crystal & space group & method & result \\
\hline
orthorhombic K2SrIn7 & Cmcm & r2SCAN & In–In nearest-neighbor distance 2.94 Å; closest Sr–In contact distance 3.50 Å; closest K–In contact distance 3.52 Å \\
Ba4RhBi & C2/c & r2SCAN & closest Ba–Rh contact distance 3.16 Å; closest Ba–Bi contact distance 3.57 Å \\
orthorhombic Sc3GaAl & Cmcm & r2SCAN & modulus of rigidity 40.6 GPa; modulus of elasticity 103 GPa; Poisson's ratio 0.27; ρ 3.82 g/cm³; bulk modulus under hydrostatic loading 75.2 GPa; A_U 5.1 \\
Mg2Ni3Si5 & Cmc21 & r2SCAN & ρ × λ (worst axis) 47.7 ×10⁻¹⁶ Ω m² \\